{"formula": "Al5 Mo1 Ti6", "sg": "Cmmm", "xc": "PBEsol", "ΔHf [eV/atom]": -0.33}